With PBEsol, we obtain for Hf substituting for Zr in ZrVB4 [P6/mmm] (1 in 4) (remark: doubtful: two programs disagree under PBEsol) an extinction coefficient k at 589 nm of 2.688.
Calculations on BaSnRhGe2 [Fmm2] with WC yield a DOS within ~0.4 eV of EF of 0.418 states/eV per atom.
Calculations on the (10-10) surface of Ti2Al [P-62m] (8.7 Å film) with HSE06 (remark: doubtful: it includes the strain energy of another functional's geometry) yield a specific surface energy of 1.93 J/m^2.
Calculations on a (100)-oriented InGeTe3 surface [P21/m, no. 11] (11.1 Å thick layer) with LDA yield a specific surface energy of 0.24 J/m^2.
With r2SCAN+D3(BJ), we obtain for Nb_Ta (site 3 of 3) in Ta3WO6 [R3, no. 146] (substitution level 1/12) a substitution energy E_sub of -1.01 eV.
With r²SCAN, we obtain for a (100) film of TiNiSi2 (about 11 Å thick (on the ordered crystal's own axes), with Zr for the outermost Ti) a DOS within ~0.2 eV of EF of 0.648 states/eV per atom.
Calculations on Ti9ZnIn2 [P4/mmm, no. 123] with LDA yield a DOS within ~0.4 eV of EF of 1.303 states/eV per atom.
Calculations on Ge_Sb (site 2 of 2) in In3AlAs2Sb2 [P3m1, no. 156] (substitution level 1/8) with r²SCAN yield a substitution energy E_sub of 0.53 eV.
With LDA, we obtain for Si_Ga (site 5 of 8) in Ga8P2As5Sb [Pm, no. 6] (substitution level 1/16) (remark: doubtful: it includes the strain energy of another functional's geometry) a substitution energy E_sub of 1.13 eV.
With PBEsol, we obtain for V_As⁰ (site 3 of 3) in Ga6NP2As3 [C2, no. 5] (pure-element reservoirs, 36-atom supercell) an E_form of 2.65 eV.
With HISS+SOC, we obtain for a free-standing 2D crystal of MgTeMoO6 [P21212, no. 18] (thickness of 2 layers) a theoretical E_gap of 4.71 eV.
With HSE06+D3(BJ), we obtain for CuSiO3 [Pmma, no. 51] (remark: not the ground state) a theoretical HOMO-LUMO energy gap ΔEHL of 3.804 eV and a largest on-site spin moment of 0.752 μB.
Calculations on ScZrS [P4/nmm, no. 129] with MACE-MPA-0 (machine-learned potential) yield an elastic tensor component C44 of 40.24 GPa, a ν (Hill average) of 0.304, a vL (polycrystal) of 5.451 km s⁻¹, a polycrystalline shear wave velocity of 2.893 km s⁻¹ and a Debye temperature ΘD from the average sound velocity of 353.4 K.
With PET-OMat-S (machine-learned potential), we obtain for a neutral Ni-on-Pt antisite in La3Pt2NiIn3 [P31m] (27-atom cell, from the pure elements) an E_form of 1.65 eV.
With PBEsol, we obtain for a (100)-oriented CdHg4Te5 surface [I-4m2, no. 119] (6.9 Å thick layer) a specific surface energy of 0.22 J/m^2.
Calculations on Rb9BaCu2Sb4 [Cm, no. 8] (small pair separation) with r²SCAN (remark: doubtful: the moment doesn't fit the electron count, so bands are partly filled on this k-mesh) yield a total magnetization of the cell of 1.482 μB and a largest on-site spin moment of 0.086 μB.